Calculated properties

[PBEsol] BaBi2SrZn (Cmc21): formation enthalpy = -0.73 eV/atom
[PET-OMat-S (machine-learned potential)] Ag2CdGeTe3S (P1), P1 order with 50% unlike pairs: formation enthalpy = -0.21 eV/atom
[SevenNet-l3i5 (machine-learned potential)] MnNi5 (Cmmm): formation enthalpy = -0.06 eV/atom
[MS0] Mg2Pb5Se2Te5 (R3m) (remark: doubtful: it includes the strain energy of another functional's geometry): formation enthalpy = -0.45 eV/atom
[AM05] V5W3Pd4 (I4mm), I4mm order with 50% unlike pairs (remark: doubtful: it includes the strain energy of another functional's geometry): formation enthalpy = -0.05 eV/atom
[mBEEF] AuIrMg4Rh2 (R-3m) (remark: doubtful: it includes the strain energy of another functional's geometry): formation enthalpy = -0.57 eV/atom
[HSE06] Ca2Ta2O7 (Fd-3m): formation enthalpy = -3.17 eV/atom
[r2SCAN] CIn2N2O2 (P63/mmc): formation enthalpy = -0.87 eV/atom
[SevenNet-0 (machine-learned potential)] Mn6STe5 (R32) (remark: not the ground state): formation enthalpy = -0.16 eV/atom
[HSE06] AgAuK2Te2 (P-6m2): formation enthalpy = -0.76 eV/atom
[r2SCAN+SOC] In3PtZr4 (P4/mmm): formation enthalpy = -0.58 eV/atom
[mBEEF] AgCu6Ni (P2/m) (remark: doubtful: it includes the strain energy of another functional's geometry): formation enthalpy = 0.07 eV/atom
[PBEsol] MgBAsO5 (P3121): formation enthalpy = -2.01 eV/atom
[PBEsol] Co2CuIn2 (R3m): formation enthalpy = 0.39 eV/atom
[HSE06] CHf2 (P-3m1): formation enthalpy = -0.73 eV/atom
[PBEsol] Zn3Hg5S8 (Pm): formation enthalpy = -0.39 eV/atom